Compound; Space group; Method; Result
La2Al2TeSe3; Pm; vdW-DF2; ΔEf -1.4 eV per atom
LiBiTi2O6; P4mm; PBEsol; hole effective mass mh* harmonically averaged over directions 0.523 m₀